GW (G0W0 from PBE) run on TiPtGe (titanium platinum germanide) (space group F-43m), at the lattice parameters of HfPtGe finished: calculated smallest direct gap = 1.878 eV
PET-OMat-S (machine-learned potential) run on LaTaSe4 (space group Cmc21), at 1.5 GPa finished: volume = 25.9 Å³/atom